First-principles data

Mg₂Zr₃C₂O₃ in P3m1, trigonal / r²SCAN / volume per atom: 12.7 A^3/atom
CaCl2O2 in P-3m1 / BSE on r2SCAN / O K-edge linear dichroism: 13.71 Mb / Bethe-Salpeter exciton binding energy E_b of the first O 1s absorption peak: 4.2 eV
3R-molybdenum disulfide, (11-20) face / r2SCAN+rVV10 / surface formation energy: 2.15 J/m2
TiNb₂Mo in F-43m, cubic / r²SCAN / elastic shear modulus: 27 GPa / Young's modulus (Y): 77 GPa
HgGa₂SiSb₄ in I-42m, tetragonal, temperature: 300 / Boltzmann equation in PET-MAD, on a structure that the potential relaxed and DFT didn't / average lattice thermal conductivity at 300 K from the Boltzmann transport equation with a machine-learned potential: 6.12 W m⁻¹ K⁻¹ / BTE-calculated κ_latt in the direction of easiest heat flow at 300 K (ML interatomic potential): 6.54 W m⁻¹ K⁻¹ / phonon thermal conductivity κ_ph in the direction where it is lowest, from the Boltzmann equation with an ML potential at 300 K: 5.30 W m⁻¹ K⁻¹ / lattice thermal conductivity anisotropy ratio κ_max/κ_min at 300 K (BTE, machine-learned potential): 1.23 / κ_L,avg (300 K, isotopically pure, BTE, MLIP): 6.18 W m⁻¹ K⁻¹ / MLIP-BTE average phonon linewidth normalized by frequency at 300 K: 0.83 %
Hg₃CdBr₈ in R-3m, rhombohedral / r2SCAN+rVV10 / bulk elastic modulus: 19 GPa
RbTlAl₂O₄ in Pbca, orthorhombic / r²SCAN / volume per atom: 15.5 A^3/atom
CuGaSnTe4 in I-4, temperature: 300 / Boltzmann equation in r2SCAN / average lattice thermal conductivity at 300 K from the Boltzmann transport equation with r2SCAN: 4.09 W m⁻¹ K⁻¹ / r2SCAN BTE phonon thermal conductivity κ_ph in the direction of poorest heat conduction at 300 K: 3.95 W m⁻¹ K⁻¹ / κ_L anisotropy (max/min) at 300 K from the r²SCAN phonon BTE: 1.10 / mean relative phonon linewidth at 300 K (BTE, r2SCAN): 1.59 % / off-diagonal fraction κ_OD/κ_L at 300 K (BTE, r2SCAN): 0.95 %